Computed values

Crystal & Symmetry & Method & Result \\
\hline
ZnSnO & Cm, #8 & r²SCAN+rVV10 & energy of formation -0.99 eV/atom \\
ScTh$_3$P$_2$O$_3$N & P3m1, #156 & r2SCAN & volume 18.0 Å³/atom \\
Cu$_2$IrO$_4$ & P2/m, #10 & r2SCAN & net moment 0.00 μB/atom \\
Nb2MoZn6 & P-3m1 & r2SCAN & density 8.66 g/cm³; energy above competing phases 2 meV/atom; cohesive energy 3.22 eV/atom; states at Fermi level 0.46 per eV per atom \\